Calculations on rhombohedral cadmium tin arsenide CdSn2As2 [R-3m] (strained +3% in shear between [11-20] and [1-100]) with SevenNet-0 (machine-learned potential) (remark: without LO-TO splitting) yield a highest-frequency Γ mode without LO–TO splitting of 157 1/cm.